## monoclinic HfO2(010) sandwiched between TiN(001) electrodes, O atom (bonded to 4 Hf at 2.18 to 2.65 Å; 2.1 Å from the defect's centre; 3.8 Å into the monoclinic HfO2(010) from the electrode's outer plane) at interstitial H (1.7 Å into the monoclinic HfO2(010) from the electrode's outer plane) in a stack
LAK ΔSCF on r²SCAN geometries results
remark: atoms' shifts narrowly missed their lab check; one small model of the interface; the stack has a lower, rebuilt form; includes a wider rearrangement of the stack; atoms move off their sites; the oxide's binding energies are probably too high
O 1s CEBE (zero at E_F, scale calibrated to one measured line): 530.87 eV

## β-Si3N4(0001) slab terminated by 6.0 OH and 6.0 NH per square nanometer of surface, surface O atom (bonded to Si, and to Hf of the adsorbate; accepting an H bond from N; 0.1 Å above the adsorbate-free surface's top heavy atom) beside reacted Hf(NMe2)4 (turned into C8H25HfN4 (with H from the slab, on O)), surface coverage 0.67 nm⁻²
r²SCAN ΔSCF on r²SCAN+rVV10 geometries results
remark: its lab check passed, but had no case like this; the surface is metastable, as it has a lower form; other products may be lower
binding energy E_b of the oxygen 1s level with respect to the vacuum level of the surface without adsorbates (calibrated to one measured line): 535.75 eV

## α-cristobalite SiO2(101) surface with 4.9 single silanol groups per nm², surface O atom (bonded to Si, and to Al of the adsorbate; 0.3 Å below the adsorbate-free surface's top heavy atom) beside the adsorbed product of the step O-SiMe3* + AlMe3 → O-AlMe2* + SiMe4 (earlier: SiMe3(NMe2) binds at O-H and loses NMe2 as HNMe2), surface coverage 0.61 nm⁻²
PBEsol ΔSCF on r²SCAN+rVV10 geometries results
remark: its lab check passed, but had no case like this; the product may have lower forms
binding energy E_b of the oxygen 1s level with respect to the vacuum level of the surface without adsorbates (calibrated to one measured line): 536.65 eV
oxygen 1s core-electron binding energy shift (ΔCEBE) from the same level in the substrate: -1.29 eV

## chlorinated rutile TiO2(110), with 2.6 terminal Cl and 2.6 bridging Cl per nm²
PBEsol ΔSCF on r²SCAN+rVV10 geometries results
remark: its lab check passed, but had no case like this
O 1s core-electron binding energy (CEBE) in the slab interior at ~6 Å depth, referred to vacuum and anchored to one measured line: 536.53 eV

## hydroxylated (010) surface of β-Ga2O3 with OH densities of 5.8 nm⁻² (terminal) and 5.8 nm⁻² (bridging), surface O atom (bonded to 2 Ga, and to Hf of the adsorbate; 1.6 Å below the adsorbate-free surface's top heavy atom) beside the adsorbed product of the step O-H* + Hf(NEtMe)4 → O-Hf(NEtMe)3* + HNEtMe, surface coverage 0.73 nm⁻²
PBEsol ΔSCF on r²SCAN+rVV10 geometries results
remark: its lab check passed, but had no case like this; the product may have lower forms
binding energy E_b of the oxygen 1s level with respect to the vacuum level of the surface without adsorbates (calibrated to one measured line): 535.33 eV
oxygen 1s core-electron binding energy shift (ΔCEBE) from the same level in the substrate: -0.44 eV

## Al2O3 (amorphous, 7.2 surface OH per nm²), surface O atom (bonded to 3 Al; accepting an H bond from O; 2.9 Å below the adsorbate-free surface's top heavy atom) beside intact adsorbed Si2Cl6, surface coverage 0.90 nm⁻²
HSE06 ΔSCF on r²SCAN+rVV10 geometries results
remark: its lab check passed, but had no case like this; one small patch, and a learned potential made the glass; the surface is metastable, as it has a lower form; a bond of the surface opens
binding energy E_b of the oxygen 1s level with respect to the vacuum level of the surface without adsorbates (calibrated to one measured line): 535.95 eV
oxygen 1s core-electron binding energy shift (ΔCEBE) from the same level in the substrate: -0.04 eV

## bare Ru(0001), O atom (bonded to 3 Ru of the surface; one of 2 alike) of reacted RuO4 (split into O2Ru (on Ru) and 2 × O (on Ru)), coverage 0.99 per nm²
r²SCAN ΔSCF on r²SCAN+rVV10 geometries results
remark: its lab check passed, but had no case like this; other products may be lower
oxygen 1s electron binding energy below the Fermi level after calibration against a single experimental peak: 530.22 eV

## amorphous Al2O3 sandwiched between Mo(110) electrodes with 6.2 additional O atoms/nm², O atom (bonded to 3 Al at 1.76 to 2.03 Å; 2.7 Å from the defect's centre; 5.3 Å into the amorphous Al2O3 from the electrode's outer plane) at interstitial O (3.5 Å into the amorphous Al2O3 from the electrode's outer plane) in a stack
LAK ΔSCF on r²SCAN geometries results
remark: atoms' shifts narrowly missed their lab check; one small model of the interface; the stack has a lower, rebuilt form; includes a wider rearrangement of the stack; the oxide's binding energies are probably too high
O 1s CEBE (zero at E_F, scale calibrated to one measured line): 531.64 eV

## adsorbate-free Cu (111) facet, O atom (bonded to C, and to Cu of the surface) of intact adsorbed MeCHO, surface coverage 1.14 nm⁻²
r²SCAN ΔSCF on r²SCAN+rVV10 geometries results
oxygen 1s electron binding energy below the Fermi level after calibration against a single experimental peak: 531.79 eV

## clean MgO(100) slab, surface O atom (bonded to 4 Mg, and to Si of the adsorbate; 0.3 Å above the adsorbate-free surface's top heavy atom) beside reacted trisilylamine (rearranged), surface coverage 0.71 nm⁻²
PBEsol ΔSCF on r²SCAN+rVV10 geometries results
remark: its lab check passed, but had no case like this; other products may be lower
binding energy E_b of the oxygen 1s level with respect to the vacuum level of the surface without adsorbates (calibrated to one measured line): 535.81 eV
oxygen 1s core-electron binding energy shift (ΔCEBE) from the same level in the substrate: 1.77 eV

## adsorbate-free Pt (111) facet, O atom (in C5MoO5; bonded to C; O-C 1.14 Å; one of 2 alike) of the adsorbed product of the step Mo(CO)6 → Mo(CO)5* + CO*, surface coverage 0.94 nm⁻²
RPBE ΔSCF on r²SCAN+rVV10 geometries results
remark: its lab check passed, but had no case like this; the program warned about the relaxation's electronic state; the product may have lower forms
oxygen 1s electron binding energy below the Fermi level after calibration against a single experimental peak: 531.98 eV

## InGaZnO4 (amorphous, 6.9 surface OH per nm²), O atom (in Cl4HOSi2; bonded to H and Si; donating an H bond to O) of the adsorbed product of the step O-Si(SiCl3)Cl2* + H2O → O-Si(SiCl3)Cl(OH)* + HCl (earlier: Si2Cl6 binds at O-H and loses Cl as HCl; SiCl3 = trichlorosilyl), surface coverage 0.86 nm⁻²
HSE06 ΔSCF on r²SCAN+rVV10 geometries results
remark: its lab check passed, but had no case like this; one small patch, and a learned potential made the glass; the surface is metastable, as it has a lower form; the product may have lower forms
binding energy E_b of the oxygen 1s level with respect to the vacuum level of the surface without adsorbates (calibrated to one measured line): 536.81 eV
oxygen 1s core-electron binding energy shift (ΔCEBE) from the same level in the substrate: 2.28 eV

## bare (001) surface of monoclinic HfO2, O atom (in OH; bonded to H, and to 2 Hf of the surface) of reacted acetic acid (split into C2H3O (on Hf and O) and OH (on Hf)), surface coverage 0.95 nm⁻²
PBEsol ΔSCF on r²SCAN+rVV10 geometries results
remark: its lab check passed, but had no case like this; the surface is metastable, as it has a lower form; other products may be lower
binding energy E_b of the oxygen 1s level with respect to the vacuum level of the surface without adsorbates (calibrated to one measured line): 537.19 eV
oxygen 1s core-electron binding energy shift (ΔCEBE) from the same level in the substrate: 1.01 eV

## (2×2) phase of fcc-site O on Ir(111) at 1/4 ML coverage, O atom (bonded to C) of intact adsorbed CO, surface coverage 0.98 nm⁻²
PBEsol ΔSCF on r²SCAN+rVV10 geometries results
oxygen 1s electron binding energy below the Fermi level after calibration against a single experimental peak: 532.15 eV

## hydroxylated hexagonal La2O3(0001), with 10.0 OH per nm², surface O atom (bonded to H and 2 La, and to Hf of the adsorbate; 0.1 Å above the adsorbate-free surface's top heavy atom) beside the adsorbed product of the step O-H* + Hf(NMe2)4 → O-Hf(NMe2)3* + HNMe2, coverage 0.83 per nm²
HSE06 ΔSCF on r²SCAN+rVV10 geometries results
remark: its lab check passed, but had no case like this; one of several forms of this termination; the surface is metastable, as it has a lower form; the product may have lower forms; a little less sure, as it converged slowly
binding energy E_b of the oxygen 1s level with respect to the vacuum level of the surface without adsorbates (calibrated to one measured line): 534.81 eV

## fluorinated (110) surface of rutile SnO2 with 4.7 terminal and 4.7 bridging F atoms per nm², surface O atom (bonded to 3 Sn; 2.0 Å below the surface's top heavy atom; one of 12 alike)
HSE06 ΔSCF on r²SCAN+rVV10 geometries results
remark: its lab check passed, but had no case like this
O 1s CEBE (vs. vacuum, calibrated to one measured line): 538.82 eV
oxygen 1s core-electron binding energy shift (ΔCEBE) from the same level in the substrate: 0.07 eV

## bare, unpassivated NiSi(010) (space group No. 62, Pnma setting, b shortest), O atom (in Cl3OW; bonded to W, and to Si of the surface) of reacted WOCl4 (split into Cl3OW (on Ni and Si) and Cl (on Si)), surface coverage 0.89 nm⁻²
PBEsol ΔSCF on r²SCAN+rVV10 geometries results
remark: its lab check passed, but had no case like this; the thin slab distorts; the surface is metastable, as it has a lower form; other products may be lower
oxygen 1s electron binding energy below the Fermi level after calibration against a single experimental peak: 530.89 eV

## (001)-oriented monoclinic HfO2 between (001)-oriented TaC electrodes, O atom (bonded to 2 Hf at 1.92 to 1.96 Å with an angle of 110°; 2.4 Å into the monoclinic HfO2(001) from the electrode's outer plane) in a stack
PBEsol ΔSCF on r²SCAN geometries results
remark: atoms' shifts narrowly missed their lab check; one small model of the interface; the oxide's binding energies are probably too high
O 1s CEBE (zero at E_F, scale calibrated to one measured line): 530.68 eV

## amorphous layers of HfO2 and SiO2 between TiN(001) contacts with 1.7 × 10¹⁴ cm⁻² of additional oxygen, O atom (bonded to 1 Al at 1.89 Å, 2 Hf at 2.07 to 2.16 Å and 1 Ti at 2.22 Å; bonded to the added Al; 2.1 Å into the amorphous HfO2 from the electrode's outer plane) at Al on N's site (2.3 Å into the amorphous HfO2 from the electrode's outer plane) in a stack
r²SCAN ΔSCF results
remark: atoms' shifts narrowly missed their lab check; one small model of the interface; includes a wider rearrangement of the stack; atoms move off their sites; the oxide's binding energies are probably too high
O 1s CEBE (zero at E_F, scale calibrated to one measured line): 531.89 eV

## TiN(111)/orthorhombic Hf0.5Zr0.5O2/TiN(111) stack with 5.6 additional O atoms per nm², O atom (bonded to 2 Ti at 2.02 to 2.19 Å and 2 Zr at 2.14 to 2.23 Å; 1.6 Å into the orthorhombic Hf0.5Zr0.5O2 from the electrode's outer plane that the polarization points away from) in a stack
PBEsol ΔSCF on r²SCAN geometries results
remark: atoms' shifts narrowly missed their lab check; one small model of the interface; the oxide has a head-to-head domain wall; the oxide's binding energies are probably too high
O 1s CEBE (zero at E_F, scale calibrated to one measured line): 530.75 eV

## clean Ge(100)-p(2×2) with buckled dimers, O atom (in O2; bonded to O, and to Ge of the surface; one of 2 alike) of reacted O3 (split into O (on Ge) and O2 (on Ge)), surface coverage 0.78 nm⁻²
PBEsol ΔSCF on r²SCAN+rVV10 geometries results
remark: other products may be lower; less sure, as electrons probably drifted into a level that the hole pulls down
binding energy E_b of the oxygen 1s level with respect to the vacuum level of the surface without adsorbates (calibrated to one measured line): 536.18 eV

## clean Si(100)-p(2×2) with buckled dimers, O atom (bonded to H and C, and to Si of the surface) of intact adsorbed EtOH, surface coverage 0.85 nm⁻²
HSE06 ΔSCF on r²SCAN+rVV10 geometries results
binding energy E_b of the oxygen 1s level with respect to the vacuum level of the surface without adsorbates (calibrated to one measured line): 539.87 eV

## Ti3AlC(001)–amorphous HfO2–Ti3AlC(001) junction, O atom (bonded to 3 Hf at 2.04 to 2.19 Å and 1 Ti at 2.08 Å; 2.1 Å into the amorphous HfO2 from the electrode's outer plane) in a stack
LAK ΔSCF on r²SCAN geometries results
remark: atoms' shifts narrowly missed their lab check; one small model of the interface; the stack's own moments are left out; the oxide's binding energies are probably too high
O 1s CEBE (zero at E_F, scale calibrated to one measured line): 531.43 eV